{"compound": "SrRh2P2", "space_group": "P3221", "method": "optB88-vdW", "E_form [eV atom⁻¹]": -1.01}
{"compound": "AgMg5", "space_group": "P-62m", "method": "DFT (LDA)", "E_form [eV atom⁻¹]": -0.08}
{"compound": "Ag2SnCl6", "space_group": "R-3", "method": "DFT (r2SCAN)", "E_form [eV atom⁻¹]": -0.94}
{"compound": "Be4ZnS5", "space_group": "R3m", "method": "DFT (r2SCAN)", "E_form [eV atom⁻¹]": -1.16}
{"compound": "Pb4CdSe5", "space_group": "R-3m", "method": "DFT (LDA)", "E_form [eV atom⁻¹]": -0.50}
{"compound": "Ta2Mo4CrWN4", "space_group": "I4mm", "method": "hybrid DFT (HSE06)", "E_form [eV atom⁻¹]": -0.55}
{"compound": "LiScPtSn", "space_group": "F-43m", "method": "DFT (PBEsol)", "E_form [eV atom⁻¹]": -0.96}
{"compound": "BeCdHgSe3", "space_group": "Cm", "method": "PET-OMAD-S+D3(BJ) (machine-learned potential)", "E_form [eV atom⁻¹]": -0.43}
{"compound": "NbIr5", "space_group": "Cmmm", "method": "DFT (PBEsol)", "E_form [eV atom⁻¹]": -0.38}
{"compound": "LaCuGa2Al", "space_group": "I-4m2", "method": "DFT (PBEsol)", "E_form [eV atom⁻¹]": -0.54}
{"compound": "TiCu2Ga", "space_group": "P63/mmc", "method": "rev-vdW-DF2", "E_form [eV atom⁻¹]": -0.21}
{"compound": "Fe6InPb5", "space_group": "Imm2", "method": "DFT (r2SCAN)", "E_form [eV atom⁻¹]": 0.26}
{"compound": "Cs2CaMnBr6", "space_group": "P-3m1", "method": "DFT (r2SCAN)", "E_form [eV atom⁻¹]": -2.04}
{"compound": "Sc2InYN4", "space_group": "R3m", "method": "DFT (r2SCAN)", "E_form [eV atom⁻¹]": -1.53}
{"compound": "ordered Sn0.75Ge0.25Te", "space_group": "Pm", "method": "r2SCAN+rVV10", "E_form [eV atom⁻¹]": -0.20}
{"compound": "SrNiZnGa", "space_group": "R3m", "method": "revTPSS", "remark": "doubtful: it includes the strain energy of another functional's geometry", "E_form [eV atom⁻¹]": -0.27}